Crystal & Space group & System & Functional & Remark & Result \\
\hline
GaAl2SbAs2 & F222, no. 22 & - & LDA & - & hole effective mass (harmonic mean over directions) 0.109 m0 \\
B4P3N & P63mc, no. 186 & - & GFN1-xTB (tight binding) & - & C33 516.7 GPa; C44 137.0 GPa; highest Gamma-point phonon wavenumber of the calculated cell 857.7 1/cm; mixing energy relative to BN and BP in the P63mc structure 223.2 meV/atom; ν_H 0.176; theoretical Vickers hardness (H_v, empirical model) 24.73 GPa \\
TaAsBr & - & ultrathin sheet & PBE & - & a 3.494 Å; height difference Δz between the highest and lowest atoms 3.445 Å \\
HfSSe & - & sheet & HSEsol & doubtful & electron affinity (EA) 4.91 eV \\
BaSrPb2S4O16 & Pm, no. 6 & - & MACE-MPA-0 (machine-learned potential) & - & formation energy per atom -2.02 eV/atom \\
TaSiAs & P4/nmm, no. 129 & - & TPSS & - & density of electronic states g(E) within roughly 0.4 eV on either side of the Fermi level 0.246 states/eV per atom \\
Hf2CS & R-3m & neutral Hf-on-S antisite, 28-atom cell & LDA & - & density of electronic states g(E) within roughly 0.4 eV on either side of the Fermi level 0.396 states/eV per atom \\
ZrSeTe & P3m1, no. 156 & neutral tellurium vacancy, 27-atom host supercell, chemical potentials taken from the elemental phases & optB88-vdW & doubtful: it includes the strain energy of another functional's geometry & defect formation enthalpy ΔH_f 2.35 eV \\